First-principles data

Formula, Symmetry, Case, Functional, Remark, Result
ZnGeO3, Pnma, "(100) surface, 10.1 Å thick", MS-B86bl, doubtful: it includes the strain energy of another functional's geometry, surface energy per unit area 0.75 J/m2
VFe2Pt3, -, "(110) slab, t_film ≈ 8 Å, surface ∥ parent {110}_tet, Os replacing the outermost Fe", BEEF-vdW, doubtful, E_vac − EF 5.28 eV
Ga7As2Sb5, Cm, "neutral Sb vacancy (V_Sb) (site 1 of 5), 42-site supercell, all Δμ = 0 relative to the elemental phases", MACE-MPA-0 (machine-learned potential), doubtful: a label or description may not fit the structure that was computed, formation energy 2.03 eV
Hf2TiS5Se, -, sheet, r²SCAN, -, E_vac − E_CBM 5.52 eV
ScRhGe, Pnma, "Y on the Sc site (Y_Sc), site fraction 1/8", PET-OMat-S (machine-learned potential), -, energy of substitution 0.09 eV
RhTeBr, R3m, -, HLE17, -, effective mass of electrons 0.78 mₑ
NbSiSe, P4/nmm, "sheet, 2 layers", LDA, -, mean density of states in a window of roughly ±0.2 eV centred on EF 0.439 states/eV per atom
RbCaCl3, P4/mbm, "(101) surface, 4.4 Å thick", LDA, doubtful: it includes the strain energy of another functional's geometry, surface energy per unit area 0.30 J/m2
Bi3SbSe4Cl4, Cm, -, MACE-MPA-0+D3(BJ) (machine-learned potential), -, E_form -0.75 eV atom⁻¹
Ir2CoPt, P4mm, -, PET-OMat-S (machine-learned potential), -, E_form 0.01 eV atom⁻¹
Bi3GaO6, P21/c, "F on the O site (F_O) (site 2 of 3), site fraction 1/24", GGA-PBEsol, -, energy of substitution -0.57 eV
AuAgBiSe3, P21/m, "neutral Au-on-Bi antisite, 24-atom cell", r²SCAN, -, mean density of states in a window of roughly ±0.4 eV centred on EF 0.429 states/eV per atom
VCo3, Pm-3m, "(111) surface, 6.0 Å thick", r²SCAN, doubtful, E_vac − EF 4.98 eV
MgCd6Te7, Cm, "Ga on the Cd site (Ga_Cd) (site 3 of 3), site fraction 1/12", r2SCAN+D3(BJ), doubtful: it includes the strain energy of another functional's geometry, energy of substitution 1.24 eV
HfAuAg, I4mm, "neutral C interstitial (C_i), 27-atom simulation cell", vdW-DF3-opt2, -, mean density of states in a window of roughly ±0.4 eV centred on EF 0.451 states/eV per atom
La3SbO7, Cmcm, "neutral H interstitial (H_i), 44-atom simulation cell", HSE, -, theoretical largest energy gap near the Fermi level 2.693 eV; theoretical highest occupied to lowest unoccupied eigenvalue gap 1.219 eV; net spin magnetization integrated over the cell 1 μ_B; max. atomic spin moment ms 0.170 μ_B